{"compound": "Au₃IrOF₄", "space_group": "P-1", "method": "DFT (r2SCAN)", "atomic volume [A^3/atom]": 16}
{"compound": "BaAu₂NbS₄", "space_group": "I222", "method": "DFT (r2SCAN)", "volumetric mass density [g/cm³]": 5.94, "ΔE vs. competing phases [meV per atom]": 143, "E_coh per atom [eV/atom]": 4.40}
{"compound": "YMnC₂", "space_group": "Pnma", "system": "double counting: fixed, bands: pbesol, kelvin: 600", "method": "PBEsol+DMFT at 600 K with a fixed double counting, paramagnetic", "DMFT bandgap E_g in the PM phase [eV]": 0.0, "DMFT quasiparticle mass enhancement m*/m_b": 1.72, "Sommerfeld parameter γ per f.u. in dynamical mean-field theory (DMFT) [mJ/(mol K²)]": 9.6, "DMFT long-time local moment along one axis in the paramagnetic state, maximum over sites [μB]": 0.71, "max. local √⟨m_z²⟩ (DMFT) [μB]": 2.06}
{"compound": "BaTaAg", "space_group": "P-3m1", "method": "DFT (r2SCAN)", "atomic volume [A^3/atom]": 33}